vdW-DF-C09 predicts that tetragonal K1 La1 Nb2 O6 [I-42m] has a volume of 13 Å³/atom.

DFT-HSE06 predicts that orthorhombic Cu1 Na1 Se1 [Cmme] (-2% biaxial strain in the (001) plane) has an onset of strong absorption (10 per μm) of 4.033 eV, a reflectance at 589 nm of 15.18 %, a refractive index at 589 nm of 2.277, an extinction coefficient at 589 nm of 0.000, a refractive index at 193 nm of 1.966 and an extinction coefficient at 193 nm of 1.492.

WC predicts that orthorhombic As2 Ge1 Pb1 [Fdd2] (remark: doubtful: it includes the strain energy of another functional's geometry) has a formation energy of 0.1 eV/atom.

HSE12s gives Ta2Sn2S7Se [P3m1] a computed band gap of 0.0 eV.